Simulation summary

1. cubic dysprosium(III) oxide, Y_{Dy} defect, 8a site, 6-fold coordinated by O, average neighbour distance 2.28 Å, at the chemical potentials giving the lowest formation energy, μ_Y = -0.22 eV and μ_Dy = 0 eV referenced to the elements: r²SCAN with HSE06 band edges (remark: the guest's 4f shell is frozen; not checked against measurements) defect formation energy at the valence band maximum (q = 0) 0.00 eV, E_form (EF at midgap) 0.00 eV